DFT results

GGA-PBEsol gives YIn2AlN4 (space group Cmmm) a Debye temperature from elastic constants of 555.6 K.

r²SCAN+rVV10+SOC gives Hf2Ge (space group I4/mcm) an average volume per atom of 19 Å3/atom.

mBEEF predicts that GaInAl2O6 (space group P-3m1) has an average volume per atom of 10 Å3/atom.

PBEsol+SOC predicts that WAg5 (space group R32) has a density of electronic states g(E) within roughly 0.2 eV on either side of the Fermi level of 0.932 states/eV per atom.

GGA-PBEsol gives ZnZr2Sn (space group I4/mmm) an average volume per atom of 20 Å3/atom.

MS-PBEl predicts that CaLaAuGa (space group F-43m) has an average volume per atom of 26 Å3/atom.

vdW-DF predicts that ZrPt2S3Se3 (space group P3m1) has an average volume per atom of 23 Å3/atom.

rev-vdW-DF2 gives aluminum monotelluride (AlTe) (space group R-3m) (+1.5% biaxial strain parallel to (0001)) an energy relative to the unstrained structure of 3.433 meV per atom and a direction-averaged in-plane stress σip (positive for tension) of 1.139 GPa.